DFT results

Compound & System & Functional & Remark & Result \\
\hline
low-density amorphous InGaZnO4 (mass density 4.75 g/cm³) containing an O_i defect & peroxide site, distances for charge 0: r(In–O_a) = 2.17, 2.25 Å, r(Zn–O_b) = 2.09 Å, r(In–O_b) = 2.16 Å & DD-PBE0 & a learned potential made the glass; not checked against measurements, and a related check on crystals missed; a single hole may be bound too weakly; one site in one model; includes a lasting rearrangement of the glass & effective U parameter (correlation energy) -1.16 eV \\
SiO2 layer on Si(001) (model no. 3) & Si dangling bond (backed by three Si, a model of the Pb1 centre) near the interface, depth in Si = 1.1 Å, relative to interface 1 & HISS & one site in one model; the same calculation in HSE06 failed its lab check & effective correlation energy U (negative for negative-U behavior), charge state 0 1.20 eV \\
an S vacancy near the interface of amorphous HfO2 on monolayer WS2 & 1.5 Å into the monolayer WS2 from interface 2, at a site bonded to 3 W & TASK & one site in one model; the same calculation in HSE06 missed its lab check & effective correlation energy U (negative for negative-U behavior), charge state -1 0.59 eV \\
O-site N in amorphous In-Ga mixed oxide ([In]:[Ga] = 1:5) & 3-fold O site, pre-defect bonds to Ga of 1.83/1.95/1.95 Å & HSE06 (relaxed in HSE06) & a learned potential made the glass; not checked against measurements, and a related check on crystals missed; one site in one model & effective U parameter (correlation energy) 0.53 eV \\
a Ga dangling bond (backed by three N) near the interface of SiO2 on GaN(1-100) & 0.7 Å into the GaN from interface 2 & TASK & one site in one model; the same calculation in HSE06 failed its lab check on Si and SiC & effective correlation energy U (negative for negative-U behavior), charge state 0 1.19 eV \\
a-In-Ga-Zn-O (In:Ga:Zn = 2:3:1) containing an O_i defect & at a site where it rests at charge 0 as a peroxide ion, with O bonded to Ga at 2.11 Å, In at 2.20 Å, In at 2.54 Å, and O bonded to Ga at 2.16 Å, In at 2.17 Å, In at 2.48 Å & DD-PBE0 & a learned potential made the glass; not checked against measurements, and a related check on crystals missed; a single hole may be bound too weakly; one site in one model; includes a lasting rearrangement of the glass; a lower form of another sort isn't counted & effective U parameter (correlation energy) -0.90 eV \\
interstitial H near the interface of Al2O3 on As-terminated In0.5Ga0.5As(001) & 9.2 Å into the In0.5Ga0.5As from interface 1, the upper As-terminated (001) face of In0.5Ga0.5As against Al2O3, bonded to 1 As + 1 In at charge +1, bonded to 1 Ga at charge -1 & r2SCAN meta-GGA & one site in one model; its depth differs with its charge; the same calculation in HSE06 missed its lab check & effective correlation energy U (negative for negative-U behavior), charge state 0 -0.59 eV \\
O vacancy near the SiO2/4H-SiC interface on the polar basal-plane faces & depth 2.5 Å in a-SiO2 from interface 2 with the C face (000-1) of 4H-SiC, site with 2 Si neighbours & r2SCAN meta-GGA & one site in one model; the same calculation in HSE06 missed its lab check & effective correlation energy U (negative for negative-U behavior), charge state +1 -0.77 eV; effective correlation energy U (negative for negative-U behavior), charge state 0 3.64 eV; effective correlation energy U (negative for negative-U behavior), charge state -1 0.45 eV \\
interstitial O2 in an amorphous In–Ga–Zn oxide with atomic ratio In:Ga:Zn = 4:1:1 & site beside a cavity, triplet O2 when q = 0, no metal–O bond at either end & HSE06 hybrid DFT & a learned potential made the glass; not checked against measurements, and a related check on crystals missed; one site in one model & effective U parameter (correlation energy) -0.03 eV \\
peroxo species hosting self-trapped holes (charge state +2) in amorphous In-Ga-Zn-O (cation composition 3:2:1) & on atoms up to a few Å from a valence-band-edge O atom initially bound to In (2.01 Å), In (2.04 Å) and In (2.11 Å) & HISS & a learned potential made the glass; not checked against measurements, and a related check on crystals missed; a single hole may be bound too weakly; one site in one model & effective U parameter (correlation energy) -0.70 eV \\
N on O's site in amorphous In-Ga-Zn oxide (In:Ga:Zn = 3:1:1) & at an O site originally bonded to Zn at 1.91 Å, In at 2.02 Å, In at 2.03 Å & r2SCAN meta-GGA & a learned potential made the glass; not checked against measurements, and a related check on crystals missed; a single hole may be bound too weakly; one site in one model & effective U parameter (correlation energy) 0.14 eV \\
N on O's site in amorphous In-Ga-Zn oxide (In:Ga:Zn = 1:1:2) & at an O site originally bonded to Ga at 1.88 Å, Zn at 2.02 Å, Zn at 2.07 Å, Zn at 2.08 Å & r2SCAN meta-GGA & a learned potential made the glass; not checked against measurements, and a related check on crystals missed; a single hole may be bound too weakly; one site in one model; may include the glass's own relaxation; includes a lasting rearrangement of the glass; the holes would rather be in the valence band & effective U parameter (correlation energy) 0.41 eV \\
a-In-Ga-Zn-O (In:Ga:Zn = 2:1:1) containing an O_i defect & at a site where it rests at charge 0 as a peroxide ion, with O bonded to In at 2.25 Å, In at 2.30 Å, In at 2.63 Å, and O bonded to In at 2.18 Å, In at 2.29 Å, In at 2.30 Å & HISS & a learned potential made the glass; not checked against measurements, and a related check on crystals missed; a single hole may be bound too weakly; one site in one model; includes a lasting rearrangement of the glass & effective U parameter (correlation energy) -1.56 eV \\
interstitial O in amorphous In-Zn oxide (In:Zn = 5:1) & at a site where it rests at charge 0 as a peroxide ion, with O bonded to Zn at 1.98 Å, Zn at 2.05 Å, In at 2.22 Å, and O bonded to Zn at 2.01 Å, In at 2.42 Å, In at 2.44 Å & HSE06 (relaxed in HSE06) & a learned potential made the glass; not checked against measurements, and a related check on crystals missed; one site in one model; includes a lasting rearrangement of the glass & effective U parameter (correlation energy) -1.04 eV \\
peroxide defect (q = +2) formed by hole self-trapping in amorphous In-Zn oxide with In:Zn = 1:1 & on atoms within a few Å of an O site at the top of the valence band, originally bonded to Zn at 1.97 Å, Zn at 2.05 Å, In at 2.15 Å, In at 2.19 Å & DD-PBE0 & a learned potential made the glass; not checked against measurements, and a related check on crystals missed; a single hole may be bound too weakly; one site in one model; includes a lasting rearrangement of the glass; a lower form of another sort isn't counted & effective U parameter (correlation energy) -1.26 eV \\
O-site N in amorphous In-Ga mixed oxide ([In]:[Ga] = 1:1) & original O-site coordination: 1 Ga + 3 In at 2.02, 2.09, 2.17 and 2.33 Å, respectively & r2SCAN meta-GGA & a learned potential made the glass; not checked against measurements, and a related check on crystals missed; a single hole may be bound too weakly; one site in one model & effective U parameter (correlation energy) -0.24 eV \\